DFT results

crystal & system & theory & remark & Rice-Wang change in the work of separation per solute atom (negative if embrittling) (solute at its most stable site on either fracture surface) [eV] & change in the work of separation per area (solute at its most stable site on either fracture surface) [J/m²] \\
\hline
H at the fcc Al Σ5 (210)[001] symmetric tilt GB & areal solute density 1/0.89 nm⁻² & DFT (r2SCAN) & only its sign was checked against measurements & -0.53 & -0.10 \\